## CsNaAgF6 (P4/nmm)
DFT-r2SCAN results
remark: the magnetic order is undecided
net moment: 0.00 μB per atom

## Li₃LuO₃ (lithium lutetium oxide) (Pm3̄m)
DFT-HSE06 results
theoretical least direct gap: 3.49 eV

## trirutile MgBi₂O₆
r2SCAN+rVV10 results
shear modulus: 70 GPa
Young's modulus: 181 GPa

## KCrTi2O6 (C2/m)
r2SCAN+U results
density: 3.72 g/cm³

## MgPdCuIn (F-43m)
DFT-r2SCAN results
bulk modulus: 108 GPa

## CsK₂RhF₆ (cesium potassium rhodium fluoride) (R3m)
DFT-r2SCAN results
volume: 18.1 Å³ per atom

## K₄PtH₂ (potassium platinum hydride) (R3̄m)
DFT-HSE06 results
energy of formation: -0.07 eV per atom

## LiSiBO₄ (I4̄)
DFT-r2SCAN results
theoretical band gap: 7.42 eV